Computed values

HSE06 ΔSCF on r2SCAN+rVV10 geometries run on clean bixbyite In2O3(111) surface, surface In atom (bonded to 5 O, and to O of the adsorbate; 1.2 Å below the adsorbate-free surface's top heavy atom; one of 2 alike) beside reacted acetic acid (split into C2H3O2 (on In) and H (on O)), at a coverage of 0.56/nm² (remark: other products may be lower) finished: ΔEB(In 3d5/2) relative to the substrate line = 0.18 eV